Calculated properties

## TiTa<sub>2</sub>Nb<sub>2</sub>(100) surface [#12], 6.7 Å thick layer
SG4 results
remark: doubtful: it includes the strain energy of another functional's geometry
surface energy: 3.0 J/m2

## L12-ordered CoNi<sub>3</sub>
DFT-PBEsol results
volume: 10 Å³/atom

## PbSnS<sub>2</sub> [#166], neutral S antisite on the Sn site (SSn), 32 atoms per supercell
hybrid DFT (HSE06) results
theoretical widest gap near the Fermi level: 0.532 eV
theoretical gap between filled and empty levels: 0.000 eV
observed: undoped PbSnS2 (Pnma): optical gap 1.05 eV

## TiO2-II [Pbcn], As substituting for O, 1 in 32
DD-RSH-CAM results
theoretical gap between filled and empty levels: 2.004 eV
net spin moment of the cell: 1 μB
largest spin moment on one atom: 0.598 μB

## MoRh<sub>3</sub>Al<sub>2</sub>(110) surface [#123], 6.1 Å thick layer
vdW-DF-cx results
work function: 4.6 eV

## Ag<sub>7</sub>In<sub>3</sub>(110) surface [#12], 8.1 Å thick layer
DFT-PBEsol results
work function: 4.3 eV

## Ga<sub>4</sub>AlP<sub>3</sub>As<sub>2</sub>(11-20) surface [#160], 7.8 Å thick layer
hybrid DFT (HSE06) results
surface energy: 0.8 J/m2

## ScHf<sub>4</sub>Zn<sub>5</sub>(110) surface [#123], 4.6 Å thick layer
DFT-PBEsol results
work function: 4.1 eV

## Nb<sub>2</sub>AlC MAX phase, Li at the Al position (LiAl), 1-in-8 replacement
PBEsol+DMFT results
largest lasting moment of a d shell in the paramagnet: 0.093 μB
largest instantaneous moment of a d shell: 1.698 μB

## Mg<sub>3</sub>Y<sub>3</sub>AgZn<sub>2</sub> [#157], neutral Zn antisite on the Y site (ZnY), 27 atoms per supercell, pure elements as reference
MACE-MPA-0 (machine-learned potential) results
formation energy: 1.4 eV

## Ba<sub>2</sub>Ag<sub>3</sub>GaAl<sub>4</sub> [#21], Ca at the Ba position (CaBa), 1-in-6 replacement
hybrid DFT (HSE06) results
substitution energy: 0.0 eV

## CdInPS [R3m], (11-20) surface, 4.1 Å film
DFT-PBEsol results
surface energy: 0.5 J/m2

## TiSiC<sub>2</sub>(100) surface [#115], 14.3 Å thick layer
DFT-PBEsol results
surface energy: 2.1 J/m2

## In<sub>3</sub>Ga<sub>2</sub>P<sub>4</sub>As [#119], Si at the As position (SiAs), 1-in-5 replacement
DFT (LDA) results
theoretical widest gap near the Fermi level: 0.361 eV
theoretical gap between filled and empty levels: 0.000 eV

## InGa<sub>6</sub>As<sub>7</sub> [#8], neutral Ga vacancy (VGa) (site 5 of 6), 42 atoms per supercell, pure elements as reference
hybrid DFT (HSE06) results
remark: doubtful: it includes the strain energy of another functional's geometry
formation energy: 4.3 eV

## Ta2VRu5 [Pbam]
DFT-PBEsol results
formation energy: -0.3 eV/atom

## AgCu<sub>2</sub>PS<sub>4</sub> [#121], Mn at the Cu position (MnCu), 1-in-8 replacement
hybrid DFT (HSE06) results
remark: doubtful: it includes the strain energy of another functional's geometry
substitution energy: 0.4 eV

## Hf3GeO8 [I-42m]
v2-sregTM results
theoretical widest gap near the Fermi level: 4.750 eV
theoretical gap between filled and empty levels: 4.750 eV

## Y3ScAl4 [P4/mmm], (110) surface, 4.9 Å film
r2SCAN+D3(BJ)-ATM results
density of states within about 0.2 eV of the Fermi level: 0.660 states/eV per atom

## MnCu4ZnAl2 [P4/mmm]
DFT (LDA) results
density of states within about 0.4 eV of the Fermi level: 0.382 states/eV per atom
spin polarisation near the Fermi level: -17.73 %
largest spin moment on one atom: 2.928 μB

## ordered W<sub>0.5</sub>Mo<sub>0.5</sub>Rh [#25], neutral Rh vacancy (VRh) (site 2 of 2), 32 atoms per supercell, pure elements as reference
DFT-PBEsol results
formation energy: 3.6 eV

## AgNCO [P21/m], Te substituting for Ag, 1 in 8
r2SCAN+D3(BJ) results
net spin moment of the cell: 1 μB
largest spin moment on one atom: 0.289 μB

## TiNiCuAl [F-43m]
hybrid DFT (HSE06) results
remark: doubtful: it includes the strain energy of another functional's geometry
formation energy: -0.5 eV/atom

## Sb<sub>4</sub>O<sub>5</sub>Cl<sub>2</sub> [#14], Te at the Cl position (TeCl), 1-in-8 replacement
r2SCAN+D3(BJ) results
remark: doubtful: it includes the strain energy of another functional's geometry
substitution energy: 2.9 eV

## CaLaPd<sub>5</sub>P<sub>2</sub> [#123], Sr at the Ca position (SrCa), 1-in-4 replacement
r2SCAN+SOC results
density of states within about 0.4 eV of the Fermi level: 0.240 states/eV per atom

## Cu<sub>2</sub>HgGeS<sub>2</sub>Se<sub>2</sub> [#5]
hybrid DFT (HSE06) results
theoretical widest gap near the Fermi level: 0.846 eV
theoretical gap between filled and empty levels: 0.846 eV

## EuZnSbF, film with its surfaces parallel to the (100) planes, t ≈ 8 Å, outermost Sb atoms replaced with Bi
hybrid DFT (HSE06) results
ionization potential: 3.3 eV

## Mg2YPt9 [P4/mmm], Cu substituting for Mg, 1 in 4
OFR2 results
density of states within about 0.4 eV of the Fermi level: 0.801 states/eV per atom

## Na<sub>4</sub>TcO<sub>5</sub> [#79]
DFT (r2SCAN) results
lattice constant a: 7.079 Å
lattice constant c: 4.989 Å

## Cs<sub>2</sub>LiPO<sub>4</sub> [#36], Pt at the Li position (PtLi), 1-in-4 replacement
PET-OMat-S+D3(BJ) (machine-learned potential) results
substitution energy: 6.1 eV

## Ag<sub>2</sub>HgSnSe<sub>2</sub>Te<sub>2</sub> [#42], Bi at the Hg position (BiHg), 1-in-4 replacement
DFT (r2SCAN) results
density of states within about 0.4 eV of the Fermi level: 0.141 states/eV per atom

## L11 PtCu, Sn at the Pt position (SnPt), with 25% tin
DFT (r2SCAN) results
lattice constant a: 2.749 Å
lattice constant c: 13.06 Å
mean distance from the doped site to its 12 nearest neighbours: 2.721 Å
change in volume per atom: 4.625 %